First-principles data

At the HSE06 hybrid DFT level, KTlCdSiS4 (I222) shows a calculated bandgap of 3.82 eV.